{"compound": "Pb4Cd3Te2SSe4", "space_group": "Cm", "method": "PBEsol", "remark": "doubtful: the cell and its end members may not have kept one structure", "energy of mixing from Pb4Cd3S3Se4 and Pb4Cd3Te3Se4 in the Cm structure [meV/atom]": 6.640}
{"compound": "barium uranium telluride (BaUTe4)", "space_group": "C2/m, monoclinic", "system": "(100) slab, thickness t = 12.3 Å", "method": "r2SCAN", "density of states within about 0.2 eV of the Fermi level [states/eV per atom]": 0.442, "spin polarisation near the Fermi level [%]": 69.90, "largest spin moment on one atom [μB]": 2.514}
{"compound": "intermetallic SrAu2Sn2", "space_group": "P2_1/m, monoclinic", "method": "rev-vdW-DF2", "remark": "doubtful", "density of states within about 0.2 eV of the Fermi level [states/eV per atom]": 0.444}
{"compound": "intermetallic TiCoSn", "space_group": "P6_3/mmc, hexagonal", "method": "HSE06", "theoretical band gap [eV]": 0.00}
{"compound": "intermetallic Fe2Co3Ni2(11-20)", "space_group": "R3m, rhombohedral", "system": "thickness t = 6.2 Å", "method": "PBEsol", "net moment [μB/atom]": 1.72}
{"compound": "tantalum molybdenum carbide (Ta2Mo2C3)", "space_group": "C2/m, monoclinic", "system": "(010) slab, thickness t = 6.2 Å", "method": "AM05", "work function [eV]": 3.49}
{"compound": "AuNiBi", "space_group": "F-43m", "system": "Zn substituting for Ni, 1 in 8", "method": "SevenNet-l3i5 (machine-learned potential)", "substitution energy [eV]": -0.16}
{"compound": "intermetallic PdCu2Sn2", "space_group": "P-6m2, hexagonal", "system": "Pt atom occupying a Pd lattice site, 1 out of 6", "method": "PBEsol", "density of states within about 0.4 eV of the Fermi level [states/eV per atom]": 0.311}
{"compound": "Ge2 Nb1 Si1 Ti3 Zr2", "space_group": "Amm2, orthorhombic", "method": "PBEsol", "volume [Å³/atom]": 16.9}
{"compound": "brownmillerite-type dicalcium aluminate", "system": "Mo atom occupying an Al lattice site (6-fold site), 1 out of 8", "method": "PBEsol", "remark": "doubtful: two programs disagree under PBEsol", "largest spin moment on one atom [μB]": 1.645}
{"compound": "As2 B1 Ga1", "space_group": "P3m1, trigonal", "method": "HSE06", "theoretical widest gap near the Fermi level [eV]": 0.740, "theoretical gap between filled and empty levels [eV]": 0.740}
{"compound": "Mg2NiO3", "space_group": "P-3m1", "system": "neutral O vacancy (next to 3 Mg and 3 Ni), 54-atom cell", "method": "PBEsol+U", "net spin moment of the cell [μB]": 18, "largest spin moment on one atom [μB]": 1.771}